Relaxed structures from a DFT study of the reaction Cu(hfac)(cod)* → Cu(hfac)* + cod* on Al-terminated θ-CuAl2(001) precovered with 3.8 C2H5 per nm²

They can include metastable forms and reference structures, such as a clean host or a free molecule. Learned potentials proposed many of the starting structures, and made any amorphous part.

A slab (Al80C14Cu30H35), relaxed in rev-vdW-DF2 with the first 60 atoms held:
159
Lattice="13.5152 0 0 0 13.5152 0 0 0 27.5" pbc="T T F"
Al 2.275 0.068 6
Al 5.474 0.428 6
Al 13.447 2.275 6
Al 3.131 2.635 6
Al 7.681 2.771 6
Al 10.88 3.131 6
Al 5.338 4.978 6
Al 8.537 5.338 6
Al 13.087 5.474 6
Al 2.771 5.834 6
Al 10.744 7.681 6
Al 0.428 8.041 6
Al 4.978 8.177 6
Al 8.177 8.537 6
Al 2.635 10.384 6
Al 5.834 10.744 6
Al 10.384 10.88 6
Al 0.068 11.24 6
Al 8.041 13.087 6
Al 11.24 13.447 6
Cu 0 0 7.218
Cu 9.461 1.352 7.218
Cu 5.406 2.703 7.218
Cu 1.352 4.055 7.218
Cu 10.812 5.406 7.218
Cu 6.758 6.758 7.218
Cu 2.703 8.109 7.218
Cu 12.164 9.461 7.218
Cu 8.109 10.812 7.218
Cu 4.055 12.164 7.218
Al 3.987 0.924 8.435
Al 7.186 1.284 8.435
Al 11.736 1.419 8.435
Al 1.419 1.779 8.435
Al 9.393 3.627 8.435
Al 12.591 3.987 8.435
Al 3.627 4.122 8.435
Al 6.826 4.482 8.435
Al 1.284 6.33 8.435
Al 4.482 6.69 8.435
Al 9.033 6.826 8.435
Al 12.232 7.186 8.435
Al 6.69 9.033 8.435
Al 9.889 9.393 8.435
Al 0.924 9.529 8.435
Al 4.122 9.889 8.435
Al 12.096 11.736 8.435
Al 1.779 12.096 8.435
Al 6.33 12.232 8.435
Al 9.529 12.591 8.435
Cu 0 0 9.653
Cu 9.461 1.352 9.653
Cu 5.406 2.703 9.653
Cu 1.352 4.055 9.653
Cu 10.812 5.406 9.653
Cu 6.758 6.758 9.653
Cu 2.703 8.109 9.653
Cu 12.164 9.461 9.653
Cu 8.109 10.812 9.653
Cu 4.055 12.164 9.653
Al 2.28 0.079 10.822
Al 5.489 0.4 10.806
Al 13.372 2.284 10.768
Al 3.129 2.635 10.828
Al 7.7 2.77 10.833
Al 5.359 4.997 10.817
Al 8.543 5.318 10.838
Al 2.817 5.844 10.804
Al 10.747 7.683 10.827
Al 0.407 8.02 10.787
Al 5.009 8.173 10.841
Al 2.645 10.38 10.819
Al 0.097 11.217 10.778
Al 8.011 13.078 10.792
Al 10.822 3.139 10.879
Al 13.068 5.494 10.853
Al 8.167 8.548 10.853
Al 5.866 10.751 10.869
Al 10.348 10.826 10.9
Al 11.226 13.454 10.851
Cu 13.503 0.018 12.117
Cu 5.411 2.694 12.116
Cu 1.358 4.074 12.121
Cu 10.815 5.398 12.131
Cu 2.733 8.116 12.098
Cu 4.071 12.149 12.136
Cu 9.478 1.389 12.175
Cu 6.747 6.766 12.167
Cu 12.117 9.41 12.158
Cu 8.087 10.757 12.219
Al 7.121 1.083 13.013
Al 12.543 3.725 12.996
Al 3.722 4.327 12.992
Al 6.983 4.417 13.032
Al 1.167 6.412 12.983
Al 9.149 7.067 12.978
Al 4.351 9.811 12.973
Al 12.045 11.748 12.969
Al 9.512 12.597 13.036
Al 3.939 0.929 13.082
Al 1.429 1.786 13.077
Al 0.906 9.507 13.084
Al 1.747 12.003 13.063
Al 12.055 7.206 13.446
Al 9.602 3.594 13.486
Al 4.514 6.946 13.509
Al 6.233 11.999 13.512
Al 11.668 1.12 13.563
Al 6.966 8.878 13.563
Al 9.991 9.651 13.69
C 12.026 6.935 15.446
H 11.713 9.967 15.449
C 9.693 3.764 15.493
C 4.092 7.061 15.489
H 2.539 8.602 15.502
C 6.096 11.969 15.523
C 11.719 0.742 15.551
H 11.985 5.837 15.568
H 3.382 6.226 15.643
H 7.16 6.407 15.648
C 7.184 8.601 15.552
C 10.639 10.217 15.554
H 10.61 11.322 15.559
H 12.93 12.423 15.609
H 9.477 4.831 15.682
H 8.784 7.109 15.681
H 10.772 0.253 15.843
H 0.357 0.396 15.787
H 10.724 3.595 15.844
H 11.074 7.316 15.845
H 5.231 12.615 15.765
H 7.669 3.035 15.908
H 0.643 7.045 15.921
H 4.149 9.222 15.9
H 7.796 9.43 15.934
H 5.835 10.96 15.88
H 8.246 11.889 15.947
H 7.568 0.012 15.957
H 11.716 1.726 16.049
C 7.745 7.262 16.027
C 3.478 8.354 16.026
H 6.181 8.752 15.98
C 12.91 13.437 16.049
H 8.936 1.81 16.121
H 4.996 6.788 16.058
H 13.318 8.596 16.086
C 13.206 7.507 16.232
C 7.355 12.479 16.226
C 8.706 2.879 16.255
C 10.149 9.721 16.92
H 10.042 8.629 16.972
H 7.767 7.184 17.129
H 3.238 8.286 17.102
H 12.895 13.308 17.144
H 9.178 10.158 17.193
H 8.718 3.081 17.34
H 13.102 7.338 17.317
H 7.272 12.437 17.325
H 10.862 10.013 17.709
